First-principles data

Q: What does GGA-PBEsol give for W substituting for Si at the (011) twin boundary in MnP-type NiSi (one solute atom per 0.66 nm²) (remark: not checked against measurements)?
A: The minimum segregation energy over all sites, relative to a substitutional site in bulk NiSi (negative if bound) is -0.02 eV.